Simulation summary

In2AlP2As [Imm2] by mBJ => hole effective mass (harmonic mean over directions) 0.313 m0
InCu7O4 [C2/m] by DFT-PBE => hole effective mass (harmonic mean over directions) 1.442 m0
MgPbSSe [R3m] by DFT-PBE => hole effective mass (harmonic mean over directions) 0.298 m0, G_Hill 29.85 GPa, Hill-averaged Young's modulus 76.16 GPa, stiffness matrix element C11 90.86 GPa, stiffness matrix element C12 37.14 GPa
Ca2PbCl6 [P-3m1, #164] by DFT-PBEsol => hole effective mass (harmonic mean over directions) 1.288 m0